Simulation summary

crystal	case	functional	remark	result
I-substituted 2H-WS2 (P63/mmc, 6.25% of the S sublattice, 2.3×10²¹ dopants/cm³)	neutral dopants periodically arranged in the layered bulk, cell fixed to the undoped r2SCAN+rVV10 one, spin-orbit interaction omitted	r²SCAN on r²SCAN+rVV10 geometries	not checked against measurements	height of the conduction valley at 0.25 of the K-to-H distance above the conduction band minimum in the pristine host 0.168 eV; doped-minus-undoped energy of the conduction valley at 0.25 of the way from K to H relative to the conduction band edge 0.314 eV
manganese-doped 2H-WS2 (P63/mmc) at a doping level of 7.7×10²⁰ atoms/cm³ (4.17% W-site substitution)	no SOC, bulk layered, periodic neutral dopants at the undoped r2SCAN+rVV10 lattice constants, mm2 site	TASK on r²SCAN+rVV10 geometries	not checked against measurements; another form is close in energy, and other methods may prefer it	height of the conduction valley at 0.25 of the K-to-H distance above the conduction band minimum in the pristine host 0.023 eV; doped-minus-undoped energy of the conduction valley at 0.25 of the way from K to H relative to the conduction band edge -0.066 eV
S-substituted 2H-MoSe2 (P63/mmc, 6.25% of the Se sublattice, 2.0×10²¹ dopants/cm³)	neutral dopants periodically arranged in the layered bulk, cell fixed to the undoped r2SCAN+rVV10 one, spin-orbit interaction omitted	TASK on r²SCAN+rVV10 geometries	not checked against measurements	height of the conduction valley at 0.25 of the K-to-H distance above the conduction band minimum in the pristine host 0.032 eV; doped-minus-undoped energy of the conduction valley at 0.25 of the way from K to H relative to the conduction band edge -0.069 eV; depth of the K hole valley below the top of the valence band in the undoped host 0.330 eV; change on doping in the depth of the valence valley at K below the valence band edge 0.037 eV
germanium-doped 2H-MoSe2 (P63/mmc) at a doping level of 6.7×10²⁰ atoms/cm³ (2.08% Se-site substitution)	neutral dopants periodically arranged in the layered bulk, cell fixed to the undoped r2SCAN+rVV10 one, spin-orbit interaction omitted	r²SCAN on r²SCAN+rVV10 geometries	not checked against measurements	height of the conduction valley at 0.25 of the K-to-H distance above the conduction band minimum in the pristine host 0.179 eV; doped-minus-undoped energy of the conduction valley at 0.25 of the way from K to H relative to the conduction band edge -0.003 eV; depth of the K hole valley below the top of the valence band in the undoped host 0.322 eV